r2SCAN meta-GGA gives an O atom (bonded to 2 Ga and 1 Zn; 2.87 Å from the defect) at an O vacancy (charge 0; the missing O was bonded to 2 Ga and 1 Zn; nearest metals Ga at 1.7 Å, Ga at 1.7 Å, Zn at 2.8 Å, Ga at 3.2 Å and Ga at 3.3 Å) in a-In–Ga–Zn–O with cation ratio In:Ga:Zn = 1:3:2 (remark: not checked against measurements; a learned potential made the glass; with the core hole its sign may differ) an O 1s binding energy shift in the initial-state approximation, relative to the O mean in the pristine film of 0.46 eV and an initial-state chemical shift of the O 1s XPS binding energy from the same atom's defect-free value of 0.01 eV.
PBEsol on rescaled r²SCAN geometries gives an unsupported 1.19-nm-thick nanosheet with (111) faces, made of cubic Au in Fm-3m, #225 (slab of 5 atomic layers, ordered O adlayer (6.8 atoms/nm²) on the top surface, 300 K, transport along [1-21]) (remark: not checked against measurements; partly reconstructed from the ideal cut) a ballistic-limit G/W of 9.73 G₀/nm, a G_ballistic/A of 0.640 ×10¹⁵ S/m², a ballistic G/A as a fraction of the bulk value of 0.724, a fraction of bulk conductivity at the same constant scattering time of 0.560 and a G_bal/G_bal,clean along the same crystal direction of 0.738.
RPBE ΔSCF on r²SCAN+rVV10 geometries predicts that a Hf atom (in C12H33HfN4, which has no bond to the surface; bonded to 4 N) of reacted Hf(NEtMe)4 (turned into C12H33HfN4 (with H from the slab, with no bond to the surface)) on Ru(0001) slab with H adatoms in threefold fcc sites at full monolayer coverage (coverage 0.63 × 10¹⁴ cm⁻²) (remark: its lab check passed, but had no case like this; its calibration, in a metal, may not carry over; other products may be lower; a charge-transfer final state, so the main line may lie higher; less sure for a transition metal in a compound) has a Hf 4f7/2 binding energy (referenced to the Fermi level, calibrated to one measured line) of 16.11 eV.
DFT (PBEsol) gives the band of the Si-O stretch of OH bonded to Si (one mode per cell) at the reacting site after the step O-SiMe3* + MgCp2 → O-Mg(C5H5)* + Si(C5H5)Me3 (earlier: SiMe3(NMe2) binds at O-H and loses NMe2 as HNMe2) on α-cristobalite SiO2(101) slab bearing 4.9 single silanols (≡Si-OH) per square nanometer of surface (1.6 nm² supercell) (remark: not checked against measurements; the product may have lower forms; rough, from few k-points) an in-plane infrared intensity Ix + Iy per cell of 210 km/mol.
DD-PBE0 on HSE06 geometries gives the Si_{Zr}–Mg_{Zr} pair in monoclinic ZrO2 (defect charge -1, electron spin 1/2, point symmetry ~C1) (remark: this charge is never the stable one) a N↑ − N↓ summed over all Mg atoms of 0.00 electrons, a N↑ − N↓ summed over all O atoms of 1.03 electrons, a N↑ − N↓ summed over all Si atoms of 0.00 electrons and a N↑ − N↓ summed over all Zr atoms of -0.03 electrons.
PBEsol ΔSCF on r²SCAN+rVV10 geometries predicts that a surface O atom (bonded to 2 H and Ga; donating 2 H bonds to O; 0.1 Å below the adsorbate-free surface's top heavy atom) beside reacted MoF6 (split into F5MoO (with O from the slab, on Ga) and F (on Ga)) on β-phase Ga2O3 (010) facet with a hydroxyl layer of 5.8 terminally bound and 5.8 bridge-bonded OH per nm² (coverage 0.73 × 10¹⁴ cm⁻²) (remark: its lab check passed, but had no case like this; other products may be lower) has an O 1s binding energy (referenced to the vacuum level of the adsorbate-free surface, calibrated to one measured line) of 537.88 eV and a XPS chemical shift of O 1s from the substrate component of 2.11 eV.
LAK ΔSCF on r²SCAN geometries gives an O atom (of a hydroxyl; neighbours Zn at 1.91 Å (which has 4 O), In at 2.16 Å (5 O), In at 2.17 Å (6 O); H at 1.073 Å; 1.07 Å from the defect) at interstitial H (charge +1; as a hydroxyl; nearest metals Zn at 2.4 Å, Zn at 2.5 Å, In at 2.6 Å, In at 2.7 Å and In at 2.7 Å) in In-Zn-O in the amorphous phase (In:Zn at. ratio 1:3) (remark: a learned potential made the glass; without the cell's charged background, about 0.2 eV higher per unit of positive charge) a core-electron binding energy shift ΔCEBE of O 1s from the O mean in the defect-free film of 1.07 eV.
RPBE gives the N_{i} defect in trigonal Al3Pd2 in P-3m1, #164 (with one Pd atom displaced off-site) (remark: not checked against measurements; a lower pair with a displaced host atom isn't counted) a formation energy relative to the most stable N site in the extreme Pd-rich limit, where a native defect has zero formation energy of 0.00 eV, a formation energy relative to the most stable N site in the extreme Al-rich limit, where a native defect has zero formation energy of 0.56 eV and an E_f − E_f,min for N sites at mid-range chemical potentials of 0.12 eV.
DFT (PBEsol) gives wz-ZnO with Y and compensating vacancies on 8.33% and 4.17% of the cation lattice sites, respectively (zero pressure, single Zn42Y4O48 SQS realization, uniform (no nucleation or domain walls) switching through the layered hexagonal structure) (remark: not checked against measurements) a ΔEsw (switching barrier) of 115.9 meV per formula unit and an energy of the switched state relative to the initial state, with the dopant sites unchanged of -2.4 meV per formula unit.
r²SCAN ΔSCF predicts that an In atom (with a share of the trapped electrons; neighbours O at 2.08, 2.15 and 2.18 Å; nearest metal In at 2.85 Å; 2.3 Å from the defect) at an O vacancy holding one H (charge -1; as H on metal; the missing O was bonded to 1 In and 2 Ga; nearest metals Ga at 1.9 Å, Ga at 2.0 Å, In at 2.3 Å, In at 3.0 Å and Zn at 3.5 Å) in a-In–Ga–Zn–O with cation ratio In:Ga:Zn = 2:1:1 (remark: not checked against measurements; a learned potential made the glass; it may ionize in a larger cell; metals trap two of the electrons, and in HSE06 such forms are almost never as stable as charge +1; without the cell's charged background, about 0.2 eV higher per unit of positive charge) has a core-electron binding energy shift ΔCEBE of In 3d from the In mean in the defect-free film of -0.53 eV.
r2SCAN meta-GGA predicts that V substituted at the Ti position in non-crystalline Ti35Al15N50 (averaged over the different sites) (remark: not checked against measurements; a learned potential made the glass; sites were chosen for an easy hop of the host's atom) has an energy barrier for hopping into an adjacent Ti vacancy of 0.66 eV.
DD-PBE0 on HSE06 geometries predicts that the Bi_{Si} defect in sinoite (Si2N2O) (charge -2, spin 1/2, about C1 symmetry, nucleus: Bi with 1 O at 2.08 Å and 1 N at 2.24 Å, part of the defect and with the most spin) (remark: this charge is never the stable one) has a Voronoi spin population of the atom of 0.551 electrons.
r²SCAN on r²SCAN+rVV10 geometries gives an O atom (in C6MoO5; bonded to C, and to Ti of the surface) of reacted Mo(CO)6 (split into C6MoO5 (on Si and Ti) and O (on Si and Ti)) on bare C54-TiSi2(001) (coverage 0.64 per nm²) (remark: the thin slab distorts; the surface is metastable, as it has a lower form; other products may be lower) a Bader charge on O in the ground state of -1.25 e, a QTAIM charge of O in the presence of the core hole, including the hole's charge of -0.79 e and a gain in QTAIM electron population of the adsorbate due to the core hole (exaggerates the charge transfer) of 0.67.
PBEsol on rescaled r²SCAN geometries predicts that a single Br atom inserted into amorphous Ti37Al27C36 (averaged over cells, 50% occupancy of the most stable site in equilibrium with ideal Br2 gas) (remark: not checked against measurements; a most stable site has a host atom moved to another place, and a lower one may have been missed; a site's energy may be too low, if the glass itself settled; the glass itself settled at a site, which makes this unsure; a learned potential made the glass) has a lg(p_gas/bar) at 25 °C of 0.4, a lg(p_gas/bar) at 100 °C of 2.2 and a lg(p_gas/bar) at 400 °C of 5.2.
DFT (PBEsol) predicts that Zn_4 on fully CH3-terminated Si(111) (one CH3 on each top Si atom) (putative global minimum, unreacted with the surface) (remark: the same calculation in r2SCAN+rVV10 missed its lab check) has an energy released per atom when isolated adatoms aggregate into the cluster (positive if exothermic) of 0.37 eV, an excess energy per atom relative to the bulk metal of 1.17 eV, an Eb = (E_slab + n E_atom − E_cluster/slab)/n of 0.41 eV and an energy required to break up into separate 2- and 2-atom clusters on the surface of 1.20 eV.
r²SCAN+rVV10 gives a 2-atom Fe cluster on β-Si3N4(10-10) with 4.5 NH2 and 4.5 NH per nm² (lowest form found, unreacted with the surface) (remark: this method missed its lab check; may include a change of the surface itself; rests on an intact structure that is metastable against reacting with the surface; the flat form isn't level) an energy released per atom when isolated adatoms aggregate into the cluster (positive if exothermic) of 0.47 eV and an E_(N−1) + E1 − EN (adsorbed clusters and isolated adatom) of 0.94 eV.
RPBE ΔSCF on r²SCAN+rVV10 geometries gives a surface Ni atom (bonded to H and 4 Si, and to Si of the adsorbate; 0.2 Å above the adsorbate-free surface's top heavy atom) beside intact adsorbed SiH3(NMe2) on bare NiSi(010), in the setting Pnma, whose b is the shortest axis (coverage 0.89 per nm²) (remark: its lab check passed, but had no case like this; the thin slab distorts; the surface is metastable, as it has a lower form; its calibration, in a metal, may not carry over) a Ni 2p3/2 binding energy (referenced to the Fermi level, calibrated to one measured line) of 853.69 eV.
PBE0-D3(BJ)/SMD//B3LYP-D4 with 12 explicit outer waters predicts that the formation of [Y(C2H4O7P2)(H2O)4]⁻ from [Y(C2H5O7P2)(H2O)6] in aqueous solution with release of 2 H2O and one H⁺ (ligand, in any protonation state: 1-hydroxyethane-1,1-diphosphonate) (remark: the same calculation in ωB97M-V/SMD missed its lab check; the method's mean absolute error on like measurements is 2.2 log units) has a pKa value at 25 °C of 4.9.
ωB97M-V/SMD//B3LYP-D4 gives the first transition state in the aqueous cleavage of the Ti-O bond of TiF3-OTi(OH)3 (a cluster model of TiO2) by HF (3 further explicit waters, etchant at 1 mol/L, a path on which the metal first binds the new group; at this point: Ti-F forms and H transfer) a Wiberg bond index of the Ti–O bond to the leaving group of 1.06, an intrinsic atomic orbital (IAO) charge on the Ti center of 1.62 e, a leaving-oxygen IAO charge of -0.70 e and a Ti-F Wiberg bond order (forming bond) of 0.05.
HSE06 hybrid DFT predicts that Tc on Hf's site in monoclinic HfO2 in P21/c (charge 0, spin 3/2, about C1 symmetry, nucleus: O with 1 Tc at 2.13 Å and 3 Hf at 2.15 to 2.27 Å, 2.13 Å from the atom with the most spin) has a site-projected net spin of p character (PAW sphere) of 0.025 electrons.
r²SCAN ΔSCF on HSE06 geometries gives the mean line of the regular Si atoms inside the amorphous SiO2 in a stack of rutile SnO2(101) covered with amorphous SiO2 (remark: one small model of the interface) a core-level Si 2p binding energy (from the valence band maximum of rutile SnO2, calibrated to one measured line) of 100.60 eV.
RPBE on r²SCAN geometries gives the Ir_{B} defect in hexagonal TiB2 in P6/mmm, #191 (rich limits from the elemental reference phases or the onset of spontaneous vacancy formation, neglecting secondary compound phases) (remark: not checked against measurements; may not be converged with the cell's size) a dissolution energy of Ir from bulk Ir (Ti-rich) of 4.52 eV and a dissolution energy of Ir from bulk Ir (B-rich) of 6.07 eV.
r2SCAN meta-GGA gives Mg_Si at the C-core Lomer edge dislocation in cubic SiC in F-43m, #216 (Burgers vector 1/2⟨110⟩, line along ⟨110⟩, glide plane (001), core structure: 5/7 ring, one defect per 12.3 Å of line) (remark: the crystal between the cell's cores is strongly sheared) a shortest interatomic distance to Mg at the core in charge state -1 of 2.22 Å, a q_Löwdin(Mg) at the dislocation core, defect charge q = -1 of 1.52 e, a Hirshfeld magnetic moment of Mg at the dislocation core in charge state -1 of 0.05 μB, a lowest-energy site to core center distance (q = -1) of 3.0 Å and a Voronoi excess volume, before segregation, of its most favourable core site at charge -1 of 19.8 %.
HSE06 hybrid DFT gives extra O atom at an interstitial site near the amorphous Al2O3/amorphous In3GaZn2O8 interface (a-Al2O3 at 2.3 Å from interface 1, charge state +2: 2 O, charge state -2: 1 Al + 1 In + 1 Zn) (remark: one site in one model; the defect moves or rebonds away from this site; its depth differs with its charge; this method missed its lab check) an Et − Ev (+1/0), a-In3GaZn2O8 of 1.07 eV, an E_CBM(a-In3GaZn2O8) − ε(+1/0) of 1.19 eV, an Et − Ev (+1/0), a-Al2O3 of 0.89 eV, an E_CBM(a-Al2O3) − ε(+1/0) of 4.54 eV, an Et − Ev (0/-2), a-In3GaZn2O8 of 1.89 eV and an E_CBM(a-In3GaZn2O8) − ε(0/-2) of 0.37 eV.
r²SCAN ΔSCF on r²SCAN+rVV10 geometries predicts that a surface In atom (bonded to 5 O, and to O of the adsorbate; 0.9 Å below the adsorbate-free surface's top heavy atom) beside intact adsorbed acetic acid on bare bixbyite In2O3(111) (coverage 0.56 per nm²) (remark: at best metastable, as a reacted form is lower) has a XPS chemical shift of In 3d5/2 from the substrate component of -0.26 eV, a ΔBE_initial(In 3d5/2) vs. substrate peak of -0.42 eV and a final-state contribution to the In 3d5/2 core-level shift relative to the substrate peak of 0.16 eV.
PBEsol on r²SCAN geometries predicts that an extra Ag atom in amorphous SiO2 with one OH group to six Si (Fermi level at mid-gap) (remark: not checked against measurements; the glass is a bond-switching model) has a most stable charge state of 1 e.
PBE0-D3(BJ)/SMD//B3LYP-D4 gives Si-Br bond cleavage in Si(SiH3)3-Br (cluster model of halogen-etched Si) by aqueous HF2⁻ (associative pathway, 4 additional explicit waters, etchant concentration 1 mol/L) (remark: this method missed its lab check; rough, as its top isn't a saddle) a largest free energy barrier at 25 °C measured from the reactants or any preceding minimum of 26.1 kJ/mol and a log10 of the per-bond transition state theory rate in s⁻¹ at 25 °C in 1 M etchant of 8.2.
B2GP-PLYP-D3(BJ)//ωB97X-D3(BJ) predicts that the gas-phase dissociative ionization e⁻ + PMe2(NiPr2) → PMe(NiPr2) + CH3⁺ + 2 e⁻ (remark: not checked against measurements) has a thermochemical reaction threshold ΔE(0 K) of 12.69 eV.
r²SCAN on r²SCAN+rVV10 geometries predicts that the reaction Si-O + H2S → Si-SH + H-O of one molecule with one Si-O bond in HfSiO4 glass (arithmetic mean across 2 typical bonds) (remark: barely checked against measurements; a learned potential made the glass; probably about 0.2 eV too low, to judge by coupled cluster on molecules; the search is unsure in glasses with a metal; the molecule may have easier ways to react; at some sites a higher saddle may lie on the way) has an ETS (vs. free gas + empty glass) of 2.66 eV and an activation energy relative to the molecule's lowest-energy state next to the bond of 2.24 eV.
r²SCAN on HSE06 geometries predicts that the V_{Al}–Zn_{Al} pair in 2H-AlN (charge -1, spin 3/2, about Cs symmetry, nucleus: Zn with 4 N at 1.97 to 2.03 Å, part of the defect, 1.97 Å from the atom with the most spin) (remark: the isotropic part lacks core polarization) has an isotropic hyperfine coupling constant of ⁶⁷Zn of -7.00 MHz and a ⁶⁷Zn anisotropic hyperfine constant b (A∥ = a + 2b) of 1.14 MHz.
G0W0@ωB97X-D3(BJ)//ωB97X-D3(BJ) gives gaseous NiHF (name: fluorohydridonickel) (remark: not checked against measurements) a binding energy of occupied level 7, counted from the highest, with levels of like energy grouped of 13.4 eV, a binding energy of occupied level 8, counted from the highest, with levels of like energy grouped of 14.5 eV, a binding energy of occupied level 9, counted from the highest, with levels of like energy grouped of 14.6 eV, a binding energy of occupied level 10, counted from the highest, with levels of like energy grouped of 14.8 eV, a binding energy of occupied level 11, counted from the highest, with levels of like energy grouped of 15.4 eV and a binding energy of occupied level 12, counted from the highest, with levels of like energy grouped of 15.5 eV.
ωB97M-V//ωB97X-D3(BJ) gives the gas-phase dissociative electron attachment e⁻ + MgCp(SiH3) → Mg(SiH3)⁻ + Cp (remark: not checked against measurements) a thermochemical reaction threshold ΔE(0 K) of 2.38 eV.